Within r²SCAN, an In atom (with a share of the trapped electrons; neighbours O at 2.09, 2.23, 2.38 and 2.40 Å; nearest metal Zn at 2.65 Å; 1.89 Å from the defect) at an O vacancy (charge 0; the missing O was bonded to 1 In, 1 Ga and 2 Zn; nearest metals In at 1.9 Å, Zn at 2.0 Å, Zn at 2.2 Å, Ga at 2.3 Å and Zn at 3.6 Å) in underdense amorphous InGaZnO₄ of density 5.53 g/cm³ (remark: not checked against measurements; a learned potential made the glass; with the core hole its sign may differ) is found to have an initial-state chemical shift of the In 1s binding energy from its mean in the defect-free film of 0.15 eV and an initial-state In 1s core-level shift (CLS) from the same atom's binding energy in the pristine structure of 0.24 eV.